Computed values

Mg2NiAu in Fm-3m
functional: PET-OMAD-S (machine-learned potential)
shear modulus (Hill average): 23.95 GPa
Young's modulus (Hill average): 66.13 GPa
elastic constant C11: 96.49 GPa
elastic constant C12: 90.15 GPa
elastic constant C44: 65.41 GPa
Poisson's ratio (Hill average): 0.381

ordered Sr0.5Ba0.5Se0.5Te0.5 in R3m
functional: GGA-PBEsol
mean electron effective mass: 0.36 electron masses